{"compound": "near-interface Ga_Al in an a-Al2O3/a-InGaZnO4 stack", "system": "at a depth of 0.3 Å in amorphous InGaZnO4 from interface 1, 5-fold coordinated by O", "method": "TASK", "remark": "one site in one model; shallow levels aren't counted", "q for E_VBM ≤ EF ≤ E_CBM in a-InGaZnO4 [e]": 0.00}